DFT results

We ran PBEsol at r2SCAN's lattice on sodium at an interstitial site (Na_{i}) in Si (Td configuration in charge state +1) (remark: may depend on the cell's size and k-points) and found that its mean distance from Na to 4 Si neighbours (for the defect's Na) is 2.513 Å.